Crystal	Symmetry	System	Theory	Calculated E<sub>gap</sub> [eV]	measured
Cd2HfTiO6	R3	+3% uniaxial strain along [0001]	DSH	5.2	-
S3 Sn4 Te1	Cmmm, #65	-	AM05	0.0	-
zirconium disilicide	Cmcm, #63	uniaxial strain ∥ [100]: +2.25%	HSE06 hybrid DFT	0.0	unstrained ZrSi2 (Cmcm): band gap 0 eV (metallic, no gap)
Ca1 Fe1 Ge1 O6 Sr1	P4<sub>2</sub>/mmc, #131	-	PBEsol+SOC	0.0	-
PbSrSc4O8	P-31m	-	SCAN+rVV10	3.4	-
As1 Au2 O8 P1	P-4, #81	-	DFT-LDA	1.8	-
Au3 Ta2	I4/mmm, #139	-	vdW-DF3-opt1	0.0	-
Co1 Ni1 Si2 W2	R-3m, #166	cell parameters taken from Ta<sub>2</sub>CoNiSi<sub>2</sub>	MGGAC	0.0	-
BaAu	Pnma	-	DFT (PBEsol)	0.0	-
Cr4 Mo3	C2/m, #12	(001)-plane biaxial strain: +2.25%	MS2	0.0	-
Al5 As6 Ga3 Sb2	Cm, #8	-	HLE17	0.6	-
As2 Co1 U1	P4/nmm, #129	-	HSE06 hybrid DFT	0.0	-